First-principles data

DD-PBE0 on HSE06 geometries run on monoclinic hafnium oxide in No. 14, complex of a Si dopant on a Hf site and a Ti dopant on a Hf site (SiHf–TiHf), charge -1, spin 1/2, about C1 symmetry, nucleus: O with 1 Ti at 2.07 Å and 3 Hf at 2.17 to 2.26 Å, 2.07 Å from the atom with the most spin (remark: the sign means little, as η is near 1) finished: quadrupole coupling eQVzz/h of ¹⁷O = 0.75 MHz
r2SCAN on HSE06 geometries run on MgO in Fm-3m, Li on Mg's site next to Ti on Mg's site, charge 0, spin 1/2, about Cs symmetry, nucleus: O with 1 Ti at 2.07 Å and 5 Mg at 2.12 to 2.20 Å, 2.07 Å from the atom with the most spin finished: quadrupole coupling eQVzz/h of ¹⁷O = -0.41 MHz, net spin on the atom (in its Voronoi cell) = -0.006 electrons
r2SCAN on HSE06 geometries run on monoclinic zirconia, Os dopant on a Zr site (OsZr), charge +3, spin 1/2, about C1 symmetry, nucleus: O with 1 Os at 1.84 Å and 2 Zr at 2.33 to 2.34 Å, 1.84 Å from the atom with the most spin finished: quadrupole coupling eQVzz/h of ¹⁷O = -5.63 MHz, net spin on the atom (in its Voronoi cell) = 0.091 electrons
r2SCAN on HSE06 geometries run on rutile (titanium dioxide), Ir dopant on a Ti site (IrTi), charge +2, spin 3/2, about D2h symmetry, nucleus: O with 3 Ti at 1.93 to 2.00 Å, 4.56 Å from the atom with the most spin, mean of 8 alike (remark: the sign means little, as η is near 1) finished: quadrupole coupling eQVzz/h of ¹⁷O = -1.20 MHz
r2SCAN on HSE06 geometries run on sapphire (alumina), complex of a La dopant on an Al site and an O interstitial (La_Al–O_i), charge +2, spin 1, about C1 symmetry, nucleus: O with 1 O at 1.32 Å, 2 Al at 1.88 to 2.11 Å and 1 La at 2.60 Å, 5.15 Å from the atom with the most spin finished: quadrupole coupling eQVzz/h of ¹⁷O = -15.0 MHz, net spin on the atom (in its Voronoi cell) = 0.262 electrons